Simulation summary

Crystal & Space group & Case & Method & Result \\
\hline
Cs2SeI4 & I4/mmm & +2.4% biaxial strain in the (001) plane & DFT-PBEsol & cell volume per atom 51 Å^3/atom \\
orthorhombic strontium dioxide & Cmcm & +1.5% uniaxial strain along [001] & DFT-PBEsol & E_strained − E_unstrained 1.725 meV per atom; applied uniaxial stress (σ > 0 for tension) 2.119 GPa \\